Calculated properties

| Compound | Symmetry | System | observed | Functional | Remark | Result |
|---|---|---|---|---|---|---|
| zinc-blende InSb | F-43m | - | Knoop hardness 2.19 GPa (zincblende, 300 K), longitudinal speed of sound 3.59 km/s (293 K), transverse speed of sound 1.91 km/s (293 K), Debye temperature 200 K (zincblende, 0 K) | PET-OMat-S+D3(BJ) (machine-learned potential) | - | empirically predicted hardness H<sub>V</sub> 1.862 GPa; longitudinal sound velocity v<sub>l</sub> (polycrystalline) 3.149 km/s; S-wave velocity of the polycrystalline material 1.486 km/s; θ<sub>D</sub> from the mean sound velocity 152.0 K |
| tetragonal ZrHfSi<sub>2</sub>O<sub>8</sub> | #119 | - | - | LDA | doubtful | electron effective mass m* 1.94 m0 |
| orthorhombic Li<sub>2</sub>PtO<sub>2</sub> (lithium platinum oxide) | #71 | - | - | PBEsol | - | VRH shear modulus G 46.18 GPa; Hill-averaged Young's modulus 119.9 GPa; Hill-averaged Poisson ratio 0.298; longitudinal sound velocity v<sub>l</sub> (polycrystalline) 4.561 km/s; S-wave velocity of the polycrystalline material 2.447 km/s |
| Li2TaNbO6 | P4/m | - | - | PBEsol | - | atomic volume 11.3 Å^3/atom |
| monoclinic Sn<sub>3</sub>GeSi<sub>2</sub>N<sub>8</sub> | #6 | (100) in-plane biaxial strain of +0.75% | - | PBEsol | doubtful | hole effective mass m<sub>h</sub>* harmonically averaged over directions 1.635 m0 |
| hexagonal HgMgSe<sub>2</sub> (mercury magnesium selenide) | #186 | - | - | SevenNet-l3i5+D3(BJ) (machine-learned potential) | - | VRH shear modulus G 13.16 GPa; Hill-averaged Young's modulus 35.98 GPa; c<sub>11</sub> 65.29 GPa; c<sub>12</sub> 40.55 GPa; c<sub>13</sub> 30.60 GPa; c<sub>33</sub> 73.42 GPa |
| gamma-Si<sub>3</sub>N<sub>4</sub> | #227 | - | band gap 4.8 eV (c (cubic)) | HSE06@PBE | - | computed band gap E<sub>g</sub> 4.83 eV |
| PbSi3 | Fmm2 | - | - | PBEsol | - | atomic volume 25.5 Å^3/atom |